Q: What does HSE06-D3(BJ) on r2SCAN+rVV10 geometries give for He/1H-MoSe2 (one He atom, free-standing monolayer, one top-side V_Se) (at the transition state for passing through)?
A: The largest opposing on-site moment, absolute value inside the PAW augmentation sphere is 0.64 μB, the magnitude of the largest atomic moment in its PAW sphere is 0.85 μB and the computed band gap at Γ for a periodic sheet of 80 atoms is 1.05 eV.

Task: estimate the HSE06-D3(BJ) on r2SCAN+rVV10 geometries result for single NO molecule + free-standing graphene with a 6-atom, single-hexagon pore (dissociated and chemisorbed) (remark: one such state, which may not be the lowest; the spin state depends on the k-mesh).
Answer: largest opposing on-site moment, absolute value inside the PAW augmentation sphere 0.56 μB and magnitude of the largest atomic moment in its PAW sphere 0.57 μB